DFT results

PW91 run on galena (PbS), (1 1 0) slab, t_film = 8.5 Å finished: theoretical energy band gap = 1.38 eV; vs expt.: bulk PbS (Fm-3m): band gap = 0.41 eV (direct)
GGA-PBEsol run on InGaN2 (P3m1), (11-20) surface, 6.7 Å film finished: ionization potential = 5.54 eV
GGA-PBE run on ZnLa2TiO6 (R-3), neutral oxygen vacancy defect (Vac_O), 30 atoms per supercell, pure elements as reference finished: formation enthalpy = 4.85 eV
GGA-PBE run on CoPtGeSi (Pmn21), (1 0 0) slab, t_film = 7.0 Å finished: density of states N(E) averaged over approximately EF ± 0.2 eV = 0.651 states/eV per atom
LDA run on In3GaTe4 (P3m1), cadmium-for-indium substitution (Cd_In) (site 2 of 3), Cd doping level: 8.33% (remark: doubtful) finished: total magnetization of the cell = 0.001 μB, maximum site-projected spin moment = 0.000 μB
PBE+D3(BJ) run on BiSbBr6 (C2), 2D sheet, thickness 1 layer finished: enthalpy of formation = -0.85 eV atom⁻¹
PBE+D3(BJ) run on Bi4Sb2Te9 (Cm), 2D sheet, 2 layers thick finished: energy of cleavage = 0.45 J m-2
r²SCAN run on SrCa2F6 (I4/mmm), neutral fluorine vacancy defect (Vac_F) (10-fold site), simulation box of 36 atoms finished: mean outward displacement of first-shell atoms from the defect site = 0.002 angstrom, largest displacement of a host atom = 0.062 angstrom
GW (G0W0@PBE) run on InGaAl2P3As (Pmm2) finished: theoretical energy band gap = 2.01 eV
rVV10 run on TlGaSSe, 2D sheet (remark: doubtful) finished: ionization potential = 5.43 eV
PET-OMAD-S (machine-learned potential) run on Ba3Sr (Fm-3m) finished: modulus of rigidity (Hill average) = 5.30 GPa, aggregate Young's modulus Y (VRH) = 13.29 GPa, mixing enthalpy (reference states: Sr and Ba, both in space group Im-3m) = 1.030 meV atom⁻¹, νH = 0.254
LDA run on Al4NAs2Sb (Pmm2), Si substituting for As (site 1 of 2), 1 in 8 finished: density of states N(E) averaged over approximately EF ± 0.4 eV = 0.122 states/eV per atom
rev-vdW-DF2 run on Ge2As2Te5 (P-3m1), indium-for-germanium substitution (In_Ge), substitution level 1/8 finished: cell parameter a = 4.159 angstrom, c-axis lattice parameter = 16.62 angstrom, average distance from the dopant site to its 6 nearest neighbors = 3.043 angstrom, relative variation of the volume per atom = 0.155 %
GGA-PBE run on PdNiGe2 (P21/m), (010) surface, 3.6 Å film finished: work function φ = 4.60 eV
r²SCAN run on MgF2 (Imma) finished: theoretical largest Eg near the Fermi energy = 7.244 eV, theoretical energy gap between occupied and unoccupied states = 7.244 eV; vs expt.: MgF2 (P42/mnm): band gap = 12.2 eV
GGA-PBE run on Mo7W (Im-3m) finished: density of states N(E) averaged over approximately EF ± 0.4 eV = 0.642 states/eV per atom
LDA run on WMoS3Se (Pm), sheet, 1 layer finished: harmonic average of the effective mass of holes over crystal directions = 0.528 m₀
GGA-PBEsol run on wurtzite ZnTe, (10-10) slab, t_film = 14.8 Å finished: mean nearest-neighbour distance = 2.593 angstrom, film thickness measured between the outermost atomic centers = 12.81 angstrom, smallest interatomic separation = 2.516 angstrom
GGA-PBEsol run on IrPt3Al6 (P3m1), neutral Pt vacancy (site 1 of 3), 30-atom cell, from the pure elements finished: formation enthalpy = 3.00 eV
r²SCAN run on In2Ga3AlAs6 (P3m1), mercury-for-aluminum substitution (Hg_Al), substitution level 1/4 finished: cell parameter a = 4.102 angstrom, c-axis lattice parameter = 20.45 angstrom, average distance from the dopant site to its 4 nearest neighbors = 2.616 angstrom, relative variation of the volume per atom = 0.714 %
GW (G0W0@PBE) run on Be2TeSe (Cm) finished: theoretical energy band gap = 2.93 eV
LDA run on MnP-type CrP (Pnma), (0 0 1) slab, t_film = 8.8 Å (remark: doubtful) finished: density of states N(E) averaged over approximately EF ± 0.2 eV = 1.109 states/eV per atom
r²SCAN run on α-Ta2C, (10-10) slab, t_film = 16.1 Å finished: surface formation energy = 3.92 J m-2
LAK run on cubic spinel CdIn2O4 finished: theoretical largest Eg near the Fermi energy = 1.753 eV, theoretical energy gap between occupied and unoccupied states = 1.753 eV